Simulation summary

DFT-r2SCAN predicts that He trapped at a vacancy in Pt in Fm-3m (He next to 12 Pt) (remark: run without spin, though r2SCAN would give the crystal moments) has a shortest He-Pt interatomic distance of 2.75 angstrom and an off-centre distance of helium from the closest ideal platinum site (vacated) of 0.00 angstrom.